{"formula": "Y3Au3Bi4", "sg": "I-43d", "case": "Mg_Y defect, in the growth environment that most promotes this defect", "xc": "r2SCAN+rVV10 with HSE06 band edges", "defect formation energy at mid-gap [eV]": 0.95}